Q: What does HSE06 give for antisite indium on the arsenic sublattice in CuAu-I ordered InGaAs₂ (space group P4̄m2) (total spin moment of 1 μB in the +1 charge state and 0 μB in the 0 charge state)?
A: The mass-weighted displacement ΔQ between the charge states (+1/0) is 4.84 amu^½ Å and the largest displacement of an atom between the charge states (+1/0) is 0.24 Å.

Task: estimate the r²SCAN result for an O atom (bonded to 1 In and 3 Zn at 1.97 to 2.46 Å) in amorphous In-Zn oxide (In:Zn = 1:3) (defect-free, quenched sample 1) (remark: such values missed their lab check; a learned potential made the glass).
Answer: quadrupole coupling C_Q of ¹⁷O 4.44 MHz and field-gradient asymmetry η 0.48

Task: estimate the r2SCAN+rVV10 result for XeF₂ on the 2×1 reconstructed Si(100) surface terminated by one F per dimer atom (0.85 intact molecules per nm²) (remark: at best metastable, as a reacted form is lower in r2SCAN+rVV10).
Answer: net Bader charge on the adsorbate 0.01 e and vacuum level shift on adsorption -0.18 eV

Task: estimate the scalar-relativistic r2SCAN result for an isolated Fe⁰–Hg⁰ atom pair (lowest electronic state found, head-on collision, vs. center-of-mass energy) (remark: not checked against measurements).
Answer: distance of closest approach (at 1000 eV) 0.655 Å and distance of closest approach (at 3000 eV) 0.4768 Å

Task: estimate the optB88-vdW//r2SCAN+rVV10 result for H2 adsorbed on a full inhibitor layer of acetic acid (bound by AcOH + OH* → C2H3O2* + H2O; 5.6 per nm²) on Cu₂O(100) with 5.6 bridging OH/nm² (model of native copper oxide) (surface cell area 1.43 nm²) (remark: r2SCAN+rVV10 missed its lab check on layers' densities and losses; the reference surface relaxed to a lower form).
Answer: molecular adsorption energy (negative if bound) -0.06 eV

Q: What does r2SCAN+rVV10 give for HBr adsorbed on the clean, buckled-dimer Ge(100)-p(2×2) surface (coverage 0.78 per nm², reacted: split into Br (on Ge) and H (on Ge), 1 Br-H bond opened)?
A: The nonlocal dispersion term of the adsorption energy is -0.13 eV.

Task: estimate the LAK on r2SCAN geometries result for an O atom (neighbours Zn at 1.95 Å (which has 3 O), Zn at 1.99 Å (4 O), In at 2.07 Å (4 O); 2.84 Å from the defect) at an O vacancy holding one H (charge +1; as H on metal; the missing O was bonded to 1 In, 1 Ga and 2 Zn; nearest metals Zn at 2.0 Å, Zn at 2.0 Å, Ga at 2.2 Å, In at 2.9 Å and Zn at 3.1 Å) in amorphous indium gallium zinc oxide with an atomic ratio of In:Ga:Zn = 2:1:2 (remark: such values missed their lab check; a learned potential made the glass; includes a lasting rearrangement of the glass).
Answer: quadrupole coupling C_Q of ¹⁷O 2.00 MHz and field-gradient asymmetry η 0.54

Task: estimate the optB88-vdW//rev-vdW-DF2 result for the dissociation of adsorbed CH₃CH₂CH₃ into adsorbed CH₃CH₂CH₂ and H on Ru(101̄1) (remark: not checked against measurements).
Answer: reaction energy (each species adsorbed separately) -0.28 eV

Q: What does r²SCAN give for an H atom (neighbours Ga at 1.58 Å (which has 3 O), In at 2.29 Å (5 O); nearest O at 2.75 and 2.84 Å) at an O vacancy holding one H (charge 0; as H on metal; the missing O was bonded to 2 In and 1 Ga; nearest metals Ga at 1.8 Å, In at 2.3 Å, In at 2.6 Å, In at 3.7 Å and In at 3.7 Å) in amorphous indium gallium oxide with an atomic In:Ga ratio of 1:1 (remark: not checked against measurements; a learned potential made the glass; it may ionize in a larger cell; this form is never the stable one in HSE06)?
A: The isotropic ¹H hyperfine coupling is 16.9 MHz, the principal ¹H hyperfine value (smallest in size) is 12.6 MHz, the principal ¹H hyperfine value (middle in size) is 12.8 MHz and the principal ¹H hyperfine value (largest in size) is 25.4 MHz.

Q: What does r2SCAN + a Boltzmann size-effect model give for D022 Al3V (space group I4/mmm) ((101) top surface, current along [010], single crystal with fully diffuse surfaces, D022 structure) (remark: not checked against measurements; its bulk resistivity comes from a calculation that missed its lab check)?
A: The square-wire resistivity at 295 K (5 nm wide) is 293 μΩ cm, the square-wire resistivity at 295 K (10 nm wide) is 173 μΩ cm and the square-wire resistivity at 295 K (20 nm wide) is 109 μΩ cm.

Q: What does r2SCAN+rVV10 give for a surface O atom (bonded to 2 Hf, and to C of the adsorbate; level with the adsorbate-free surface's top heavy atom) beside intact adsorbed Mo(CO)6 on bare monoclinic HfO2(-111) (coverage 0.76 per nm²)?
A: The shortest bond length O-Hf is 2.11 Å, the longest bond length O-Hf is 2.26 Å and the bond length O-C (to the adsorbate) is 1.33 Å.

Task: estimate the r2SCAN+rVV10//rev-vdW-DF2 result for the reaction SiH₂Cl₂* → SiHCl₂* + H* on Ru/Si-terminated CsCl-type RuSi(110) (remark: not checked against measurements).
Answer: reaction energy (each species adsorbed separately) 0.00 eV

Task: estimate the RPBE on rescaled r2SCAN geometries result for hydrogen trapped by the nitrogen vacancy in cubic hafnium mononitride (HfN) (space group Fm3̄m) (H adjacent to 6 Hf, relative to the defect-free crystal and gas-phase H₂, pure N as reservoir for the removed N) (remark: not checked against measurements).
Answer: solution energy (without zero-point energy) 2.50 eV and solution energy (with zero-point energy from r2SCAN) 2.50 eV

Task: estimate the r²SCAN result for a Zn atom (bonded to 4 O at 1.94 to 2.02 Å) in amorphous indium gallium zinc oxide with an atomic ratio of In:Ga:Zn = 1:1:4 (quenched structure 3, no defects) (remark: such values missed their lab check; a learned potential made the glass).
Answer: quadrupole coupling C_Q of ⁶⁷Zn 21.3 MHz and field-gradient asymmetry η 0.49

Task: estimate the r2SCAN+rVV10 result for SrSnO₃ crystallized in a perovskite lattice ((001) thin film at a biaxial misfit strain of +1%, Pnma symmetry, a ≤ b in pseudocubic notation) (remark: not checked against measurements).
Answer: lattice constant a 4.078 Å, lattice constant b 4.078 Å, lattice constant c 4.005 Å, volume per formula unit 66.60 Å³ and mean bond angle at the anions that join octahedra 158.1 degrees

Task: estimate the r2SCAN+rVV10 result for benzene adsorbed on α-quartz SiO2(0001) with 9.7 geminal silanols per nm² (0.70 intact molecules per nm²) (remark: this method missed its lab check).
Answer: adsorption energy (negative if bound) -0.36 eV

Task: estimate the r2SCAN ΔSCF on r2SCAN+rVV10 geometries result for an O atom (bonded to C and Si) of intact adsorbed Si(OEt)4 on clean CoSi₂(111) surface with Si–Co–Si trilayer termination (adsorbed at a surface density of 0.91 × 10¹⁴ per cm²) (remark: not checked against measurements; the hole is probably overscreened in this small cell).
Answer: core-level O 1s binding-energy shift (relative to O bonded to C and Si in gaseous Si(OEt)4, after adding the adsorbate-free surface's work function) 0.16 eV and final-state (screening) part of the O 1s shift (relative to O bonded to C and Si in gaseous Si(OEt)4, after adding the adsorbate-free surface's work function) -1.63 eV

Q: What does HSE06 on r2SCAN geometries give for a Zn atom (bonded to 4 O; 2.66 Å from the defect) at interstitial H (charge -1; as a hydroxyl; nearest metals In at 2.5 Å, Zn at 2.7 Å, In at 2.7 Å, In at 2.8 Å and Zn at 3.1 Å) in amorphous indium gallium zinc oxide with an atomic ratio of In:Ga:Zn = 3:1:1 (remark: such values missed their lab check; a learned potential made the glass; it may ionize in a larger cell; metals trap two of the electrons, and in HSE06 such forms are almost never as stable as charge +1)?
A: The quadrupole coupling C_Q of ⁶⁷Zn is 21.6 MHz.

Q: What does r2SCAN-D4//ωB97X-D3(BJ) give for the gas-phase abstraction reaction of H atoms with SiH(CH₃)₃ to give SiH(CH₂)(CH₃)₂ and H₂?
A: The reaction enthalpy at 298 K is -23.7 kJ/mol.

Task: estimate the r2SCAN ΔSCF on r2SCAN+rVV10 geometries result for a surface Co atom (bonded to 9 Co, and to Si and Cl of the adsorbate; 0.2 Å above the adsorbate-free surface's top heavy atom) beside reacted SiCl4 (split into Cl2Si (on Co) and 2 × Cl (on Co)) on clean (0001) surface of cobalt (adsorbed at a surface density of 1.19 × 10¹⁴ per cm²) (remark: its lab check passed, but had no case like this; other products may be lower; about the mean of a spin-split line).
Answer: core-level Co 2p3/2 binding-energy shift (relative to the substrate's own line) -0.18 eV, initial-state part of the Co 2p3/2 shift (relative to the substrate's own line) -0.28 eV and final-state (screening) part of the Co 2p3/2 shift (relative to the substrate's own line) 0.10 eV

Q: What does r2SCAN+rVV10 with PBEsol's Born charges and ε∞ give for rutile-type TiO₂ ((110) film strained 25% of the way to the lattice of RhO2, space group Ima2, the ideal rutile cell's axes a ≤ b, single domain at 0 K and fixed strain) (remark: this method missed its lab check; its symmetry isn't settled; undoped rutile TiO2 comes out much too soft)?
A: The lowest principal static permittivity is 275, the middle principal static permittivity is 387 and the highest principal static permittivity is 860.

Task: estimate the r2SCAN-D4/SMD//B3LYP-D4 with no outer waters result for the aqueous conversion of [Hf(C2H3O2)2(OH)2(H2O)2] (pentagonal bipyramidal, singlet, ligand bound by 3 carboxyl O) to [Hf(C2H3O2)2(OH)2(H2O)2] (octahedral, singlet, ligand bound by 2 carboxyl O) (ligand, in any protonation state: acetate) (remark: not checked against measurements).
Answer: standard Gibbs energy change at 25 °C -3.6 kJ/mol

Task: estimate the rev-vdW-DF2 result for a single Si-for-Cu substitution 1.0 Å under the terminating Al plane of θ-CuAl₂(001).
Answer: height of Si above the clean surface's top atoms -0.75 Å, displacement of Si from the lattice site 0.22 Å, distance from Si to the nearest Cu 2.54 Å, distance from Si to the nearest Al 2.57 Å, Bader charge of Si -1.87 e and largest displacement of a host atom 0.17 Å

Q: What does transition-state theory on r2SCAN+rVV10 give for the reaction O-[C3H9Si]* + HfCl4 → O-HfCl3* + [C3H9Si]Cl at a full inhibitor layer of (dimethylamino)trimethylsilane (bound by SiMe3(NMe2) + H* → SiC3H9* + C2H7N; 2.5 per nm²) on disordered RuO₂ on Ru(0001) with an OH density of 3.8 nm⁻² (ruthenium native-oxide model) (10 Pa gas pressure, 1.57 nm² cell) (remark: not checked against measurements; one patch of a glass that a learned potential made; with estimated vibrations)?
A: The log10 of the prefactor of the reaction from the adsorbed state in s⁻¹ (250 °C) is 10.9 and the log10 of the rate constant of the reaction from the adsorbed state in s⁻¹ (250 °C) is -10.9.